{"compound": "underdense amorphous InGaZnO4 of density 5.53 g/cm³", "system": "In atom (bonded to 5 O and 1 H; to 6 O without the defect; 2.20 Å from the defect) at an O vacancy holding two H (charge +2; as one H on metal and a hydroxyl; the missing O was bonded to 1 In and 2 Ga; nearest metals Ga at 1.7 Å, In at 2.2 Å, Ga at 2.5 Å, Zn at 3.0 Å and Ga at 3.5 Å)", "method": "LAK on r2SCAN geometries", "remark": "such values missed their lab check, which had only other elements; a learned potential made the glass", "indium-115 quadrupolar coupling C_Q [MHz]": -216}